First-principles data

| Formula | Case | Method | Remark | Result |
|---|---|---|---|---|
| the gas-phase reaction Al(iPr-amd)Cl2 → Al(CH3)Cl2 + CH3CH(CH3)NCNCH(CH3)CH3 | iPr-amd: N,N'-diisopropylacetamidinate | ωB97M(2)//PBE0-D3(BJ) | the same calculation in ωB97M-V missed its lab check on main-group barriers; the saddle lies below the separated products; a bond opens before this saddle, over an unknown barrier | Eyring activation enthalpy at 298 K (single step) 256.0 kJ mol⁻¹ |
| the gas-phase reaction Al(CH3CH(CH3)O)(N(CH3)2)2 → AlH(CH3CH(CH3)O)(N(CH3)2) + CH3NCH2 | - | optB88-vdW//PBE0-D3(BJ) | the same calculation in ωB97M-V missed its lab check on main-group barriers | Eyring activation enthalpy at 298 K (single step) 154.9 kJ mol⁻¹ |
| gas-phase reaction Al(CH3)2F → Al(CH2)F + CH4 | - | r2SCAN+rVV10//PBE0-D3(BJ) | the same calculation in ωB97M-V missed its lab check on main-group barriers | Eyring activation enthalpy at 298 K (single step) 318.4 kJ mol⁻¹ |
| gas-phase abstraction Ru(cymene)(tmm) + CH3 → Ru(cyclo[C(C(CH3)2)CHCHC(CH3)CHCH])(tmm) + CH4 | cymene: p-cymene, tmm: trimethylenemethane | PBE0-D3(BJ)//ωB97X-D3(BJ) | the same calculation in ωB97M-V missed its lab check on activation energies | enthalpic barrier at 298 K from infinitely separated reactants along the doublet reaction path 17.7 kJ mol⁻¹ |